| crystal | symmetry | case | method | result |
|---|---|---|---|---|
| InGa2N3 | I-4m2 | +1.5% uniaxial strain along [001] | DFT-HSE06 | calculated band gap 1.75 eV |
| ZnHg7SSe7 | P3m1 | - | PET-MAD-S 1.6+D3(BJ) (machine-learned potential) | bulk modulus 51 GPa |
| GaAlAsSb | R3m | - | DFT-r2SCAN | volume 25.9 Å³ per atom |
| CaPdF6 | Fm-3m | +2% biaxial strain in the (111) plane | LC-ωPBE | calculated band gap 10.17 eV |